HSE06 hybrid DFT run on Al(H2PO4)3 [R3c] finished: calculated Eg^dir = 7.62 eV
HSE06 hybrid DFT run on IrMgO4 [#30] finished: calculated Eg^dir = 0.90 eV
r²SCAN+U run on HfTi3O5 [P-1] finished: calculated Eg^dir = 0.96 eV
PBE0 run on SrSiF6 [#166] finished: calculated Eg^dir = 10.71 eV, ρ = 4.00 g/cm³
r²SCAN+U run on PtCu2Y2SrBa2O10 [#12] finished: calculated Eg^dir = 2.00 eV
r2SCAN meta-GGA run on CsLiMgH4 [P-6] finished: calculated Eg^dir = 4.05 eV
HSE06 hybrid DFT run on YKP2O7 [#14] finished: calculated Eg^dir = 7.06 eV
HSE06 hybrid DFT run on PbGeTe2 [#227] finished: calculated Eg^dir = 0.85 eV